First-principles data

Al4LiPd2 [R-3m] by DFT (r2SCAN) => reflectance contrast between polarisations at 800 nm 1 points
CaAlZr6N8 [P3m1] by DFT (r2SCAN) => reflectance contrast between polarisations at 800 nm 2 points
Ca2La2Li12Te3 [R-3m] by DFT (r2SCAN) => reflectance contrast between polarisations at 800 nm 3 points